DFT results

compound & system & method & remark & area-normalised count of contacts from film oxygen to electrode tungsten [per nm²] & shortest O(film)–W(electrode) distance [angstrom] & mean contact distance d(O_film–W_electrode) [angstrom] & area-normalised count of contacts from film niobium to electrode tungsten [per nm²] & shortest Nb(film)–W(electrode) distance [angstrom] & mean contact distance d(Nb_film–W_electrode) [angstrom] \\
\hline
a shorted capacitor of polar (Pca21) Hf0.5Zr0.5O2 (001) between W(110) electrodes & 8 cation planes thick, ordered alloy, bcc W strained to fit the film, abrupt single-domain model, polarization counted from cubic fluorite, with Nb in place of all the outermost cations and 1/2 O added for each outermost cation at its top interface, polarized away from the top interface, at the interface that the polarization points away from & r2SCAN+rVV10 & not checked against measurements & 24.0 & 2.00 & 2.15 & 22.7 & 2.68 & 3.27 \\